Calculations on a defect pair of a C dopant on an O site and an In dopant on a Hf site in monoclinic hafnium oxide in P2₁/c (minimum-energy configuration at every charge state) with DD-r²SCAN (remark: the pair may not be bound; not checked against measurements) yield an Ω_rel for q = -3 with E_F at the valence-band maximum of 17.9 Å^3, a defect relaxation volume in charge state -3 at E_F = E_CBM of 14.1 Å^3, a formation energy shift per percent of tensile biaxial (001) strain, q = -3, at E_F = E_V of -257 meV/% and a linear coefficient of E_f(ε) for uniaxial stress in the [100] direction, ε > 0 in tension, charge state -3, ε_F at the VBM of -237 meV/%.